Calculated properties

ωB97M-V/SMD//B3LYP-D4 predicts that the aqueous cleavage of the In-N bond of InCl2(H2O)-NHIn(OH)2(H2O) (a cluster model of InN) by HF with H3O⁺ (3 further explicit waters, etchant at 1 mol/L, its parts already together, a path on which the metal first binds the new group) (remark: this method missed its lab check; a structure keeps a stray imaginary mode; includes the metal's uptake of water; the metal may hold too few waters; forms with a further bridge, which can be much lower, were left out) has a relative electronic energy of the product complex (separated reactants set to zero) of -213.6 kJ mol⁻¹.
ωB97M-V/SMD//B3LYP-D4 gives the aqueous cleavage of the Si-Si bond of Si(OH)3-SiH2PH2 (a cluster model of phosphorus-doped silicon) by OH⁻ (3 further explicit waters, etchant at 1 mol/L, associative path) (remark: this method missed its lab check) a relative electronic energy of the product complex (separated reactants set to zero) of -186.5 kJ mol⁻¹.